DFT results

Calculations on a Ga-on-As antisite (Ga_As) in zinc-blende gallium arsenide (charge +1, spin 3/2, about Td symmetry, nucleus: As with 4 Ga at 2.45 to 2.46 Å, 6.94 Å from the atom with the most spin, mean of 12 alike) with r²SCAN on HSE06 geometries (remark: the ground state is unsure; the isotropic part lacks core polarization; in a test radical the isotropic part was over 25% off the all-electron value) yield an isotropic ⁷⁵As hyperfine coupling a of -0.12 MHz and an axial ⁷⁵As hyperfine coupling b (A∥ = a + 2b) of 0.65 MHz.
Calculations on polar orthorhombic (Pca21) Hf0.5Zr0.5O2 with Ce on 6.25% of the cation sites (clamped to the polar phase's (001) plane at +1% biaxial strain, in its own lowest orientation, one quasi-random Hf15Zr15Ce2O64 cell) with r²SCAN+rVV10 yield an effective coordination number of Ce of 6.7, a mean bond length of Ce of 2.269 Å, an effective coordination number of Hf of 6.7, a mean bond length of Hf of 2.139 Å, an effective coordination number of Zr of 6.7 and a mean bond length of Zr of 2.151 Å.
Calculations on adsorbed SiF2 on Si-terminated tetragonal MoSi2(112) with detailed balance with unit sticking on optB88-vdW//rev-vdW-DF2 (remark: the same calculation in rev-vdW-DF2 missed its lab check on binding energies) yield a log10 of the desorption rate constant in s⁻¹ (200 °C) of -0.8, a log10 of the desorption rate constant in s⁻¹ (300 °C) of 2.3 and a log10 of the desorption rate constant in s⁻¹ (400 °C) of 4.4.
Calculations on the jump of one host Cu atom into a neighboring Cu vacancy in Cu3Al [Pmmn] (2.57 Å jump with fractional vector -0.5, -0.25, 0.17, from the 2b Cu site to the 4e Cu site, with the a axis shorter than b) with LAK + a wind-force scattering model (remark: the same calculation in r2SCAN missed its lab check) yield an electron-wind coefficient K, the wind's effective charge times the resistivity (negative if pushed along the electron flow) (current along the jump) of -69 μΩ cm.
With r²SCAN+rVV10//rev-vdW-DF2, we obtain for the reaction Ni(acac)2(g) + SiH3CH3(g) → NiSi(s) + 1/2 CH2CCHCCH(g) + 3/2 CH3CCH(g) + 4 CO(g) + 6 H2(g) (acac: acetylacetonate) (remark: this method missed its lab check, putting depositions too far uphill) an electronic reaction energy of 11.59 eV, a reaction free energy with each gas at 1 bar (200 °C) of 3.33 eV, a reaction free energy with each gas at 1 bar (300 °C) of 1.91 eV and a reaction free energy with each gas at 1 bar (400 °C) of 0.48 eV.
Calculations on the band of the symmetric Ge-Si stretch of SiH2 bonded to two Ge (one mode per cell) at the reacting site after the step SiH2(g) → SiH2* (at neighbouring atoms of two dimers in one row (bare Ge and bare Ge)) on clean Si(001)-2×1 (2.4 nm² cell) with r²SCAN+rVV10 (remark: the product may have lower forms) yield a mean length of the stretching bonds of 2.452 Å and a Cartesian force constant between the bond's two atoms (along the bond) of 5.8 eV/Å².
With r²SCAN on HSE06 geometries, we obtain for a substitutional Fe impurity at the Si site (Fe_Si) in β-silicon nitride (charge -2, spin 2, about Cs symmetry, nucleus: N with 2 Si at 1.65 Å and 1 Fe at 1.95 Å, 1.95 Å from the atom with the most spin) a quadrupole coupling eQVzz/h of ¹⁴N of 1.24 MHz and a net spin on the atom (in its Voronoi cell) of 0.093 electrons.
Calculations on a 3-atom Cu cluster on bare hexagonal La2O3(0001) (unreacted with the surface) with GGA-PBEsol (remark: the same calculation in r2SCAN+rVV10 missed its lab check) yield an energy of the heaped or upright form less the flat-lying form of 0.39 eV.
With HISS, we obtain for V_O defect in the interface region of a-HfO2 on a-InGaZnO4 (at a depth of 0.0 Å in amorphous HfO2 from interface 1, with 2 Hf, 1 In and 1 Zn nearest neighbors) (remark: one site in one model; shallow levels aren't counted; includes a wider rearrangement of the stack; a lower structure may be missing) a stable charge across the gap of amorphous InGaZnO4 of 2 e.
With r²SCAN, we obtain for Sb on Ga's site in ZnInGaO4 [R3m] (ordered model, charge +2) a distance from Sb to O (the 3 nearest O) of 1.93 Å, a stretching force constant between Sb and O (the 3 nearest O) of 18.0 eV/Å², a distance from Sb to O (the 4th to 5th nearest O) of 1.96 Å and a stretching force constant between Sb and O (the 4th to 5th nearest O) of 14.7 eV/Å².
Calculations on a substitutional Ca impurity at the Al site (Ca_Al) in sapphire (alumina) (total magnetic moment 1 μB for q = 0 and 0 μB for q = -1) with HISS (remark: the carrier changes its orbital on the way; from an extrapolated curve; such barriers missed their lab check, and real ones can be far lower) yield a classical capture barrier from the configuration-coordinate curves (hole capture at charge -1) of 0.00 eV.
Calculations on the reaction Mo((CH3)3CN)* → Mo* + (CH3)3CN* on Mo(111) with rev-vdW-DF2 yield a Mo-N distance in the transition state (breaking bond) of 3.23 Å, a magnitude of the transition state's imaginary frequency (rigid slab) of 76 cm-1, a net Bader charge on the adsorbate in the transition state of -1.01 e and a zero-point correction to the forward barrier of -0.03 eV.